DFT results

According to rMS-RPBEl, trigonal LaAl₂B₂ in P3̄m1, trigonal has a DOS near EF (about ±0.2 eV) of 0.482 states/eV per atom. At the LAK level, As3GaN4 in P-4m2 (remark: doubtful) shows a DOS near EF (about ±0.2 eV) of 0.274 states/eV per atom. According to HSE, monoclinic Na₂MnSnSTe₃ in Cm, monoclinic has a DOS near EF (about ±0.2 eV) of 0.134 states/eV per atom, a degree of spin polarisation around EF of 4.16 % and a maximum local spin moment of 4.321 Bohr magnetons. According to rSCAN, orthorhombic Ru₂AlNi in Pmm2, orthorhombic has a DOS near EF (about ±0.2 eV) of 0.616 states/eV per atom and a Fermi velocity averaged over the Fermi surface of 3.459 10⁵ m/s. At the GGA-PBEsol level, hexagonal CrSnO₂ in P6₃/mmc, hexagonal shows a DOS near EF (about ±0.2 eV) of 0.137 states/eV per atom, a degree of spin polarisation around EF of 26.26 % and a maximum local spin moment of 2.551 Bohr magnetons. According to LDA, tetragonal LaAuSb₂ in P4/nmm, tetragonal (remark: doubtful) has a DOS near EF (about ±0.2 eV) of 0.278 states/eV per atom. According to HSE03+SOC, orthorhombic TiTaNi₂Al₄ in Pmm2, orthorhombic (ε_[001] = -3%, uniaxial) has a DOS near EF (about ±0.2 eV) of 0.494 states/eV per atom, an E_strained − E_unstrained of 8.300 meV per atom and an axial stress under uniaxial loading (tensile positive) of -6.119 GPa. According to HSE, orthorhombic NbVN₂ in Imm2, orthorhombic (ε_[001] = -1.2%, uniaxial) has a DOS near EF (about ±0.2 eV) of 0.042 states/eV per atom. At the BEEF-vdW level, tetragonal TaNbCu₃Al₃ in P4mm, tetragonal shows a DOS near EF (about ±0.2 eV) of 0.536 states/eV per atom. At the HSEsol level, cubic Ta₂WTi in F4̄3m, cubic shows a DOS near EF (about ±0.2 eV) of 1.095 states/eV per atom and a Fermi velocity averaged over the Fermi surface of 6.027 10⁵ m/s. At the HSE level, orthorhombic TaCo₂B₄ in Immm, orthorhombic shows a DOS near EF (about ±0.2 eV) of 0.198 states/eV per atom. At the GGA-PBEsol level, B2 CoAl ([110]–[001] shear strain: +2.4%) shows a DOS near EF (about ±0.2 eV) of 0.483 states/eV per atom, a Fermi velocity averaged over the Fermi surface of 3.083 10⁵ m/s, an E_strained − E_unstrained of 3.111 meV per atom and a shear stress of 3.684 GPa.